Relaxed structures from a DFT study of a neutral N atom on Ge's site in H-covered Ge(111)

They can include metastable forms and reference structures, such as a clean host or a free molecule. Learned potentials proposed many of the starting structures, and made any amorphous part.

A slab (Ge107H18N), relaxed in r2SCAN+rVV10 with the first 27 atoms held:
126
Lattice="12.0007 0 0 -6.0004 10.3929 0 0 0 32.5" pbc="T T F"
H 0 2.309 6
H 4 2.309 6
H 8.001 2.309 6
H -2 5.774 6
H 2 5.774 6
H 6 5.774 6
H -4 9.238 6
H 0 9.238 6
H 4 9.238 6
Ge 0 2.309 7.54
Ge 4 2.309 7.54
Ge 8.001 2.309 7.54
Ge -2 5.774 7.54
Ge 2 5.774 7.54
Ge 6 5.774 7.54
Ge -4 9.238 7.54
Ge 0 9.238 7.54
Ge 4 9.238 7.54
Ge 2 1.155 8.357
Ge 6 1.155 8.357
Ge 10.001 1.155 8.357
Ge 0 4.619 8.357
Ge 4 4.619 8.357
Ge 8.001 4.619 8.357
Ge -2 8.083 8.357
Ge 2 8.083 8.357
Ge 6 8.083 8.357
Ge 2.003 1.153 10.793
Ge 6.002 1.154 10.796
Ge 10.004 1.153 10.797
Ge 0.002 4.617 10.795
Ge 4.003 4.617 10.795
Ge 8.003 4.618 10.796
Ge -1.998 8.082 10.794
Ge 2.002 8.083 10.795
Ge 6.003 8.082 10.793
Ge -1.996 3.462 11.615
Ge 2.004 3.461 11.61
Ge 6.004 3.462 11.614
Ge -3.997 6.928 11.612
Ge 0.003 6.926 11.61
Ge 4.004 6.926 11.61
Ge -5.994 10.389 11.612
Ge -1.998 10.39 11.611
Ge 2.004 10.391 11.615
Ge -1.993 3.46 14.064
Ge 2.006 3.46 14.057
Ge 6.006 3.461 14.063
Ge -3.996 6.929 14.059
Ge 0.004 6.926 14.057
Ge 4.007 6.925 14.057
Ge -5.989 10.386 14.059
Ge -1.998 10.388 14.059
Ge 2.007 10.389 14.064
Ge 0.01 2.3 14.875
Ge 4.006 2.302 14.876
Ge 8.008 2.305 14.882
Ge -1.996 5.773 14.875
Ge 2.007 5.77 14.869
Ge 6.009 5.772 14.876
Ge -3.99 9.232 14.894
Ge 0.003 9.235 14.875
Ge 4.013 9.233 14.875
Ge 0.013 2.296 17.323
Ge 4.006 2.3 17.324
Ge 8.01 2.304 17.332
Ge -1.996 5.773 17.323
Ge 2.008 5.769 17.315
Ge 6.011 5.773 17.324
Ge 0.002 9.235 17.323
Ge 4.019 9.233 17.323
Ge -3.99 9.232 17.354
Ge 6.008 1.149 18.145
Ge 10.015 1.147 18.144
Ge 0.006 4.609 18.116
Ge 4.012 4.612 18.123
Ge 8.01 4.615 18.145
Ge 2.012 8.083 18.116
Ge 2.013 1.152 18.17
Ge -1.983 8.073 18.17
Ge 6.009 8.073 18.17
Ge 6.008 1.149 20.594
Ge 10.015 1.146 20.592
Ge 2.013 1.15 20.631
Ge 0.005 4.603 20.554
Ge 4.012 4.612 20.563
Ge 8.009 4.615 20.594
Ge -1.98 8.072 20.633
Ge 2.016 8.088 20.553
Ge 6.011 8.074 20.632
Ge -1.989 3.456 21.404
Ge 2.009 3.486 21.397
Ge 6.008 3.46 21.406
Ge -3.983 6.915 21.442
Ge 0.052 6.899 21.385
Ge 3.986 6.91 21.397
Ge -5.991 10.387 21.439
Ge -1.98 10.385 21.442
Ge 2.013 10.388 21.404
Ge 8.018 0.005 23.845
Ge 10.006 3.448 23.845
Ge 5.999 3.466 23.846
Ge 1.984 3.671 23.834
Ge 0.219 6.803 23.82
Ge 3.813 6.84 23.834
Ge -3.976 6.915 23.887
Ge -5.985 10.384 23.882
Ge -1.976 10.379 23.886
N 2.002 5.774 24.225
Ge 7.997 2.312 24.629
Ge 0.039 2.362 24.629
Ge 3.962 2.374 24.619
Ge -1.896 5.752 24.621
Ge 5.925 5.775 24.619
Ge 0.072 9.16 24.621
Ge 3.974 9.179 24.629
Ge -3.982 9.228 24.655
H 2.009 5.77 25.253
H 8.007 2.306 26.172
H 0.028 2.38 26.173
H 3.977 2.388 26.163
H -1.874 5.739 26.166
H 5.92 5.756 26.164
H 0.093 9.147 26.165
H -3.981 9.227 26.197
H 3.954 9.179 26.173

A slab (Ge107H18N), relaxed in r2SCAN+rVV10 with the first 27 atoms held:
126
Lattice="12.0007 0 0 -6.0004 10.3929 0 0 0 32.5" pbc="T T F"
H 0 2.309 6
H 4 2.309 6
H 8.001 2.309 6
H -2 5.774 6
H 2 5.774 6
H 6 5.774 6
H -4 9.238 6
H 0 9.238 6
H 4 9.238 6
Ge 0 2.309 7.54
Ge 4 2.309 7.54
Ge 8.001 2.309 7.54
Ge -2 5.774 7.54
Ge 2 5.774 7.54
Ge 6 5.774 7.54
Ge -4 9.238 7.54
Ge 0 9.238 7.54
Ge 4 9.238 7.54
Ge 2 1.155 8.357
Ge 6 1.155 8.357
Ge 10.001 1.155 8.357
Ge 0 4.619 8.357
Ge 4 4.619 8.357
Ge 8.001 4.619 8.357
Ge -2 8.083 8.357
Ge 2 8.083 8.357
Ge 6 8.083 8.357
Ge 2.003 1.153 10.794
Ge 6.002 1.154 10.794
Ge 10.004 1.154 10.794
Ge 0.002 4.617 10.794
Ge 4.003 4.617 10.794
Ge 8.003 4.62 10.797
Ge -1.999 8.081 10.797
Ge 2.003 8.081 10.794
Ge 6.005 8.081 10.797
Ge -1.996 3.463 11.611
Ge 2.004 3.462 11.609
Ge 6.004 3.462 11.611
Ge -3.996 6.926 11.625
Ge 0.004 6.926 11.611
Ge 4.004 6.925 11.611
Ge -5.996 10.391 11.611
Ge -1.996 10.391 11.611
Ge 2.004 10.391 11.608
Ge -1.993 3.461 14.059
Ge 2.007 3.46 14.056
Ge 6.006 3.46 14.058
Ge -3.994 6.925 14.08
Ge 0.007 6.924 14.058
Ge 4.007 6.924 14.058
Ge -5.993 10.39 14.058
Ge -1.994 10.39 14.058
Ge 2.007 10.389 14.054
Ge 0.01 2.306 14.875
Ge 4.007 2.306 14.876
Ge 8.008 2.304 14.871
Ge -1.984 5.765 14.886
Ge 2.008 5.767 14.875
Ge 6.001 5.764 14.886
Ge -3.992 9.242 14.886
Ge 0.009 9.234 14.87
Ge 4.008 9.233 14.87
Ge 0.012 2.304 17.325
Ge 4.007 2.306 17.325
Ge 8.011 2.301 17.317
Ge -1.976 5.76 17.338
Ge 2.011 5.766 17.324
Ge 5.998 5.761 17.338
Ge -3.99 9.247 17.338
Ge 0.012 9.233 17.317
Ge 4.011 9.232 17.316
Ge 6.011 1.149 18.133
Ge 10.013 1.147 18.132
Ge 8.013 4.61 18.129
Ge -1.987 8.077 18.129
Ge 2.013 8.076 18.132
Ge 6.013 8.076 18.13
Ge 2.011 1.171 18.17
Ge 0.033 4.6 18.169
Ge 3.992 4.601 18.17
Ge 6.012 1.148 20.577
Ge 10.018 1.145 20.577
Ge 2.011 1.159 20.633
Ge 0.022 4.607 20.632
Ge 4.002 4.608 20.633
Ge 8.015 4.613 20.568
Ge -1.988 8.074 20.568
Ge 2.017 8.073 20.576
Ge 6.021 8.071 20.57
Ge 6.025 3.46 21.388
Ge 10.005 3.455 21.391
Ge -3.98 6.917 21.388
Ge 0.01 6.93 21.391
Ge 4.028 6.931 21.394
Ge -1.984 10.374 21.388
Ge 2.016 10.384 21.387
Ge 6.012 10.368 21.394
Ge 2.014 3.456 21.538
N 2.019 3.453 23.542
Ge 0.05 0.03 23.828
Ge 3.971 0.039 23.82
Ge -1.911 3.449 23.823
Ge 5.951 3.47 23.821
Ge -3.964 6.908 23.825
Ge 0.057 6.859 23.823
Ge 3.999 6.871 23.828
Ge 2.017 10.383 23.824
Ge 0.341 2.459 24.304
Ge 3.692 2.487 24.313
Ge 2.041 5.404 24.304
Ge 8.01 2.292 24.608
Ge -1.966 5.754 24.601
Ge 6.028 5.772 24.602
Ge -3.985 9.215 24.602
Ge 0.02 9.239 24.608
Ge 4.008 9.234 24.62
H 0.648 2.656 25.806
H 3.369 2.674 25.812
H 2.024 5.039 25.806
H -1.965 5.753 26.143
H 6.032 5.765 26.144
H -3.977 9.214 26.144
H 8.012 2.284 26.152
H 0.029 9.241 26.152
H 3.995 9.241 26.163

A slab (Ge107H18N), relaxed in r2SCAN+rVV10 with the first 27 atoms held:
126
Lattice="12.0007 0 0 -6.0004 10.3929 0 0 0 32.5" pbc="T T F"
H 0 2.309 6
H 4 2.309 6
H 8.001 2.309 6
H -2 5.774 6
H 2 5.774 6
H 6 5.774 6
H -4 9.238 6
H 0 9.238 6
H 4 9.238 6
Ge 0 2.309 7.54
Ge 4 2.309 7.54
Ge 8.001 2.309 7.54
Ge -2 5.774 7.54
Ge 2 5.774 7.54
Ge 6 5.774 7.54
Ge -4 9.238 7.54
Ge 0 9.238 7.54
Ge 4 9.238 7.54
Ge 2 1.155 8.357
Ge 6 1.155 8.357
Ge 10.001 1.155 8.357
Ge 0 4.619 8.357
Ge 4 4.619 8.357
Ge 8.001 4.619 8.357
Ge -2 8.083 8.357
Ge 2 8.083 8.357
Ge 6 8.083 8.357
Ge 2.002 1.153 10.793
Ge 6.002 1.154 10.794
Ge 10.004 1.153 10.795
Ge 0.001 4.618 10.793
Ge 4.003 4.618 10.793
Ge 8.002 4.622 10.797
Ge -2.002 8.081 10.797
Ge 2.003 8.081 10.795
Ge 6.008 8.079 10.798
Ge -1.998 3.464 11.609
Ge 2.003 3.462 11.606
Ge 6.004 3.463 11.61
Ge -3.994 6.925 11.639
Ge 0.002 6.927 11.609
Ge 4.007 6.926 11.609
Ge -5.995 10.388 11.609
Ge -1.997 10.39 11.61
Ge 2.004 10.391 11.607
Ge -1.996 3.461 14.056
Ge 2.005 3.461 14.051
Ge 6.005 3.462 14.056
Ge -3.993 6.924 14.104
Ge 0.005 6.926 14.055
Ge 4.01 6.925 14.056
Ge -5.993 10.387 14.056
Ge -1.996 10.39 14.056
Ge 2.006 10.39 14.053
Ge 0.006 2.304 14.862
Ge 4.006 2.306 14.867
Ge 8.006 2.305 14.87
Ge -1.975 5.76 14.901
Ge 2.008 5.771 14.861
Ge 5.995 5.761 14.901
Ge -3.992 9.249 14.901
Ge 0.007 9.235 14.87
Ge 4.007 9.234 14.869
Ge 0.008 2.3 17.305
Ge 4.002 2.308 17.313
Ge 8.006 2.303 17.316
Ge 2.013 5.772 17.305
Ge 0.009 9.236 17.316
Ge 4.007 9.235 17.315
Ge -1.963 5.752 17.363
Ge 5.987 5.756 17.361
Ge -3.992 9.258 17.361
Ge 10.009 1.15 18.132
Ge 6.004 1.153 18.132
Ge 8.013 4.613 18.13
Ge -1.988 8.075 18.13
Ge 2.009 8.078 18.132
Ge 6.009 8.078 18.13
Ge 2.006 1.196 18.185
Ge 0.065 4.582 18.177
Ge 3.967 4.593 18.185
Ge 10.005 1.142 20.578
Ge 5.998 1.156 20.577
Ge 0.24 4.481 20.647
Ge 8.02 4.618 20.563
Ge -1.99 8.066 20.563
Ge 2.013 8.087 20.578
Ge 6.02 8.071 20.563
Ge 1.983 1.392 20.654
Ge 3.785 4.515 20.655
N 2.002 3.465 21.262
Ge 0.029 0.024 21.379
Ge 3.97 0.034 21.368
Ge 7.998 0.002 21.389
Ge -1.933 3.453 21.374
Ge 5.955 3.473 21.368
Ge -3.986 6.92 21.388
Ge 0.043 6.877 21.374
Ge 3.993 6.891 21.379
Ge 2.008 3.46 23.249
Ge -1.995 3.46 23.807
Ge 6.017 3.465 23.801
Ge -3.987 6.921 23.831
Ge 0.006 6.926 23.807
Ge 4.02 6.93 23.814
Ge -1.993 10.378 23.801
Ge 2.008 10.388 23.828
Ge 6.01 10.375 23.814
Ge 3.923 2.354 24.347
Ge 0.103 2.352 24.357
Ge 2.015 5.664 24.358
Ge 8.01 2.301 24.607
Ge -1.981 5.763 24.602
Ge 6.011 5.765 24.606
Ge -3.987 9.233 24.606
Ge 0.012 9.234 24.607
Ge 4.005 9.236 24.618
H 0.462 2.564 25.844
H 3.562 2.562 25.834
H 2.01 5.248 25.844
H 8.012 2.317 26.15
H -1.968 5.755 26.144
H 6.009 5.756 26.148
H -3.98 9.24 26.148
H 0 9.225 26.15
H 4.011 9.232 26.161

A slab (Ge107H18N), relaxed in r2SCAN+rVV10 with the first 27 atoms held:
126
Lattice="12.0007 0 0 -6.0004 10.3929 0 0 0 32.5" pbc="T T F"
H 0 2.309 6
H 4 2.309 6
H 8.001 2.309 6
H -2 5.774 6
H 2 5.774 6
H 6 5.774 6
H -4 9.238 6
H 0 9.238 6
H 4 9.238 6
Ge 0 2.309 7.54
Ge 4 2.309 7.54
Ge 8.001 2.309 7.54
Ge -2 5.774 7.54
Ge 2 5.774 7.54
Ge 6 5.774 7.54
Ge -4 9.238 7.54
Ge 0 9.238 7.54
Ge 4 9.238 7.54
Ge 2 1.155 8.357
Ge 6 1.155 8.357
Ge 10.001 1.155 8.357
Ge 0 4.619 8.357
Ge 4 4.619 8.357
Ge 8.001 4.619 8.357
Ge -2 8.083 8.357
Ge 2 8.083 8.357
Ge 6 8.083 8.357
Ge 2.001 1.154 10.793
Ge 6.002 1.153 10.79
Ge 10.004 1.154 10.793
Ge 0.002 4.617 10.791
Ge 4 4.617 10.793
Ge 8.004 4.617 10.793
Ge -1.998 8.08 10.793
Ge 2.002 8.08 10.794
Ge 6.002 8.081 10.812
Ge 0.004 0.008 11.624
Ge -1.995 3.463 11.61
Ge 2.001 3.463 11.609
Ge 6.003 3.461 11.602
Ge -3.987 6.92 11.624
Ge 0.003 6.923 11.61
Ge 3.994 6.92 11.623
Ge -1.997 10.391 11.602
Ge 2.003 10.39 11.602
Ge 6.005 3.458 14.045
Ge -1.994 10.39 14.045
Ge 2.004 10.389 14.044
Ge 0.005 0.018 14.077
Ge -1.992 3.461 14.058
Ge 2 3.462 14.057
Ge -3.974 6.911 14.078
Ge 0.005 6.92 14.058
Ge 3.986 6.913 14.077
Ge 0.006 2.341 14.919
Ge 4.005 2.305 14.859
Ge 8.006 2.304 14.858
Ge -1.96 5.748 14.921
Ge 1.975 5.75 14.919
Ge 6.007 5.768 14.854
Ge -3.993 9.232 14.854
Ge 0.006 9.233 14.858
Ge 4.007 9.232 14.852
Ge 4.005 2.304 17.301
Ge 8.01 2.303 17.3
Ge 6.011 5.77 17.29
Ge -3.995 9.228 17.29
Ge 0.009 9.229 17.3
Ge 4.015 9.227 17.287
Ge 0.006 2.342 17.394
Ge -1.958 5.747 17.396
Ge 1.973 5.749 17.393
Ge 2.007 1.136 18.104
Ge 6.009 1.147 18.106
Ge 10.008 1.133 18.106
Ge 4.018 4.618 18.104
Ge 8.001 4.614 18.109
Ge -1.998 8.081 18.109
Ge 2.021 8.083 18.105
Ge 6.012 8.074 18.107
Ge 0.011 4.61 18.432
Ge 6.009 1.146 20.546
Ge 1.967 1.191 20.533
Ge 10.039 1.175 20.536
N 0.016 4.608 20.503
Ge 3.95 4.624 20.533
Ge 8.069 4.607 20.54
Ge -1.958 8.024 20.539
Ge 1.999 8.033 20.535
Ge 6.023 8.067 20.548
Ge -1.748 3.566 21.193
Ge 1.757 3.602 21.19
Ge 0.035 6.652 21.191
Ge 6.001 3.457 21.344
Ge -1.996 10.39 21.344
Ge -3.978 6.912 21.357
Ge 4.019 6.925 21.358
Ge 2.007 10.384 21.355
Ge 6.009 10.374 21.358
Ge -1.936 3.483 23.656
Ge 1.932 3.5 23.651
Ge 0.013 6.857 23.655
Ge 6.004 3.463 23.772
Ge -3.982 6.914 23.798
Ge 4.011 6.917 23.799
Ge -5.989 10.384 23.799
Ge -2 10.384 23.772
Ge 2.016 10.379 23.785
Ge 0.005 2.313 24.543
Ge 3.953 2.332 24.453
Ge 8.048 2.325 24.472
Ge -1.967 5.751 24.538
Ge 1.997 5.762 24.543
Ge 0.006 9.182 24.471
Ge 6.015 5.762 24.577
Ge -3.987 9.225 24.577
Ge 4.013 9.227 24.582
H 3.818 2.41 25.99
H 8.161 2.409 26.011
H -0.01 9.039 26.01
H 0.017 2.365 26.083
H -1.917 5.724 26.078
H 1.957 5.726 26.083
H 6.019 5.745 26.119
H -3.97 9.231 26.119
H 4.008 9.23 26.124

A slab (Ge107H18N), relaxed in r2SCAN+rVV10 with the first 27 atoms held:
126
Lattice="12.0007 0 0 -6.0004 10.3929 0 0 0 32.5" pbc="T T F"
H 0 2.309 6
H 4 2.309 6
H 8.001 2.309 6
H -2 5.774 6
H 2 5.774 6
H 6 5.774 6
H -4 9.238 6
H 0 9.238 6
H 4 9.238 6
Ge 0 2.309 7.54
Ge 4 2.309 7.54
Ge 8.001 2.309 7.54
Ge -2 5.774 7.54
Ge 2 5.774 7.54
Ge 6 5.774 7.54
Ge -4 9.238 7.54
Ge 0 9.238 7.54
Ge 4 9.238 7.54
Ge 2 1.155 8.357
Ge 6 1.155 8.357
Ge 10.001 1.155 8.357
Ge 0 4.619 8.357
Ge 4 4.619 8.357
Ge 8.001 4.619 8.357
Ge -2 8.083 8.357
Ge 2 8.083 8.357
Ge 6 8.083 8.357
Ge 2.001 1.183 10.828
Ge 6 1.155 10.783
Ge 10.005 1.154 10.782
Ge 0.028 4.603 10.831
Ge 3.976 4.604 10.828
Ge 8.004 4.62 10.78
Ge -1.999 8.079 10.78
Ge 2.003 8.08 10.783
Ge 6.008 8.079 10.778
Ge -1.998 3.466 11.583
Ge 6.006 3.469 11.578
Ge -3.995 6.925 11.587
Ge -0.001 6.926 11.583
Ge 4.012 6.927 11.579
Ge -5.993 10.383 11.579
Ge -2.002 10.386 11.578
Ge 2.003 10.391 11.582
Ge 2.006 3.461 11.863
Ge 0.038 0.036 14.008
Ge 3.963 0.049 14.008
Ge -1.929 3.457 14.013
N 2.01 3.458 13.951
Ge 5.939 3.472 14.008
Ge -3.984 6.919 14.022
Ge 0.041 6.871 14.013
Ge 3.988 6.877 14.008
Ge 2.005 10.39 14.019
Ge 0.256 2.425 14.679
Ge 3.749 2.454 14.679
Ge 2.028 5.495 14.679
Ge 7.999 2.308 14.811
Ge -1.983 5.764 14.821
Ge 6.011 5.774 14.821
Ge -3.995 9.228 14.821
Ge 0 9.24 14.811
Ge 4.006 9.235 14.816
Ge 0.062 2.336 17.163
Ge 3.934 2.347 17.165
Ge 8.004 2.311 17.244
Ge 2.008 5.707 17.163
Ge 0 9.234 17.244
Ge 4.013 9.231 17.247
Ge -1.986 5.766 17.262
Ge 6.006 5.767 17.262
Ge -3.992 9.236 17.262
Ge 5.967 1.174 17.987
Ge 10.039 1.168 17.993
Ge 2.007 8.043 17.993
Ge 2.002 1.155 18.068
Ge 0.019 4.608 18.066
Ge 4.001 4.616 18.068
Ge 8.011 4.616 18.071
Ge -1.993 8.076 18.071
Ge 6.011 8.077 18.072
Ge 2.007 1.153 20.511
Ge 5.982 1.165 20.451
Ge 10.029 1.164 20.454
Ge 0.014 4.611 20.51
Ge 4.005 4.613 20.511
Ge 8.011 4.614 20.514
Ge -1.991 8.076 20.514
Ge 2.006 8.054 20.454
Ge 6.01 8.078 20.514
Ge 2.007 10.389 21.224
Ge -1.986 3.456 21.319
Ge 2.011 3.458 21.336
Ge 6.008 3.457 21.316
Ge -3.99 6.922 21.331
Ge 0.014 6.92 21.319
Ge 4.006 6.923 21.316
Ge -5.993 10.39 21.316
Ge -1.99 10.389 21.316
Ge 2.007 10.389 23.677
Ge -1.986 3.455 23.76
Ge 2.013 3.457 23.776
Ge 6.01 3.455 23.757
Ge -3.988 6.921 23.77
Ge 0.015 6.921 23.76
Ge 4.007 6.923 23.756
Ge -5.993 10.389 23.756
Ge -1.987 10.388 23.757
Ge 4.016 2.3 24.55
Ge 8.013 2.287 24.515
Ge -1.985 5.764 24.545
Ge 6.009 5.766 24.539
Ge -3.989 9.234 24.539
Ge 0.025 9.238 24.515
Ge 3.995 9.241 24.51
Ge 0.012 2.3 24.551
Ge 2.014 5.768 24.551
H 8.012 2.237 26.057
H 0.008 2.293 26.093
H 4.027 2.294 26.092
H -1.976 5.76 26.087
H 2.018 5.775 26.093
H 6.002 5.758 26.082
H -3.986 9.244 26.082
H 0.068 9.264 26.057
H 3.954 9.265 26.051

A slab (Ge107H17N), relaxed in r2SCAN+rVV10 with the first 27 atoms held:
125
Lattice="12.0007 0 0 -6.0004 10.3929 0 0 0 32.5" pbc="T T F"
H 0 2.309 6
H 4 2.309 6
H 8.001 2.309 6
H -2 5.774 6
H 2 5.774 6
H 6 5.774 6
H -4 9.238 6
H 0 9.238 6
H 4 9.238 6
Ge 0 2.309 7.54
Ge 4 2.309 7.54
Ge 8.001 2.309 7.54
Ge -2 5.774 7.54
Ge 2 5.774 7.54
Ge 6 5.774 7.54
Ge -4 9.238 7.54
Ge 0 9.238 7.54
Ge 4 9.238 7.54
Ge 2 1.155 8.357
Ge 6 1.155 8.357
Ge 10.001 1.155 8.357
Ge 0 4.619 8.357
Ge 4 4.619 8.357
Ge 8.001 4.619 8.357
Ge -2 8.083 8.357
Ge 2 8.083 8.357
Ge 6 8.083 8.357
Ge 2.003 1.153 10.793
Ge 6.003 1.153 10.797
Ge 10.004 1.153 10.797
Ge 0.002 4.617 10.794
Ge 4.004 4.617 10.794
Ge 8.004 4.618 10.797
Ge -1.997 8.082 10.793
Ge 2.003 8.082 10.794
Ge 6.003 8.082 10.793
Ge -1.995 3.462 11.616
Ge 2.005 3.461 11.608
Ge 6.005 3.462 11.616
Ge -3.996 6.929 11.611
Ge 0.004 6.926 11.609
Ge 4.005 6.926 11.608
Ge -5.993 10.388 11.612
Ge -1.999 10.389 11.611
Ge 2.005 10.39 11.616
Ge -1.992 3.461 14.065
Ge 2.008 3.459 14.054
Ge 6.007 3.46 14.065
Ge -3.993 6.93 14.06
Ge 0.006 6.925 14.055
Ge 4.009 6.925 14.054
Ge -5.988 10.386 14.06
Ge -1.998 10.386 14.06
Ge 2.008 10.387 14.065
Ge 0.013 2.3 14.875
Ge 4.006 2.3 14.874
Ge 8.01 2.304 14.881
Ge -1.993 5.774 14.875
Ge 2.009 5.769 14.865
Ge 6.012 5.774 14.874
Ge -3.991 9.233 14.901
Ge 0.003 9.232 14.875
Ge 4.015 9.232 14.875
Ge 0.016 2.295 17.322
Ge 4.009 2.295 17.322
Ge 8.013 2.302 17.33
Ge -1.992 5.774 17.323
Ge 2.012 5.767 17.309
Ge 6.017 5.774 17.322
Ge 0.004 9.232 17.323
Ge 4.021 9.231 17.322
Ge -3.988 9.231 17.366
Ge 6.011 1.145 18.141
Ge 10.018 1.145 18.141
Ge 0.009 4.609 18.11
Ge 4.019 4.608 18.11
Ge 8.014 4.614 18.142
Ge 2.014 8.08 18.11
Ge 2.014 1.154 18.178
Ge -1.98 8.072 18.177
Ge 6.008 8.072 18.178
Ge 0.016 4.609 20.546
Ge 4.016 4.61 20.546
Ge 2.017 8.074 20.546
Ge 6.015 1.145 20.588
Ge 10.019 1.144 20.588
Ge 2.016 1.156 20.644
Ge 8.016 4.611 20.588
Ge -1.973 8.068 20.644
Ge 6.008 8.069 20.644
Ge -1.978 3.457 21.39
Ge 2.018 3.496 21.399
Ge 6.012 3.458 21.393
Ge -3.981 6.91 21.441
Ge 0.058 6.895 21.398
Ge 3.981 6.897 21.399
Ge -5.99 10.387 21.443
Ge -1.974 10.386 21.441
Ge 2.018 10.377 21.39
Ge -1.988 3.448 23.829
Ge 6.026 3.45 23.833
Ge 2.02 3.822 23.836
Ge 0.343 6.73 23.834
Ge 3.7 6.732 23.836
Ge 2.02 10.391 23.829
Ge -3.979 6.906 23.888
Ge -5.99 10.387 23.891
Ge -1.97 10.386 23.888
N 2.024 5.76 24.183
Ge 8.021 2.297 24.621
Ge 0.061 2.415 24.629
Ge 3.98 2.408 24.627
Ge -1.855 5.738 24.626
Ge 5.905 5.742 24.627
Ge 0.104 9.131 24.626
Ge 3.94 9.133 24.629
Ge -3.978 9.225 24.652
H 8.026 2.295 26.162
H 0.028 2.427 26.174
H 4.016 2.419 26.172
H -1.859 5.699 26.17
H 5.913 5.705 26.172
H -3.975 9.223 26.194
H 0.135 9.153 26.171
H 3.912 9.155 26.174
